DFT results

| Formula | Symmetry | Case | Theory | Result |
|---|---|---|---|---|
| orthorhombic Fe$_4$W | Fmmm | - | r²SCAN | length of lattice vector a 4.128 Å; length of lattice vector b 4.129 Å; unit-cell edge length c 14.51 Å; theoretical density 10.94 g/cc; average nearest-neighbour interatomic distance 2.500 Å; mean separation ⟨d⟩ between tungsten and its 14 closest neighbors 2.723 Å |
| monoclinic Sc$_2$Y$_2$Se$_3$S | Pm | -2% biaxial strain in the (001) plane | r²SCAN | length of lattice vector a 6.541 Å; length of lattice vector b 3.762 Å; unit-cell edge length c 7.188 Å; theoretical density 5.289 g/cc; average nearest-neighbour interatomic distance 2.665 Å; smallest first-neighbour distance of yttrium 2.738 Å |
| monoclinic TaTiVC$_3$ | C2 | - | r²SCAN | length of lattice vector a 5.301 Å; length of lattice vector b 9.148 Å; unit-cell edge length c 3.061 Å; theoretical density 8.652 g/cc; average nearest-neighbour interatomic distance 2.138 Å; mean separation ⟨d⟩ between vanadium and its 6 closest neighbors 2.146 Å |
| rhombohedral GaInNAs | R3m | -1% biaxial strain in the (0001) plane | r²SCAN | length of lattice vector a 3.701 Å; unit-cell edge length c 38.02 Å; theoretical density 6.041 g/cc; average nearest-neighbour interatomic distance 2.189 Å; smallest first-neighbour distance of indium 2.145 Å; longest In bond length in the first coordination shell 2.224 Å |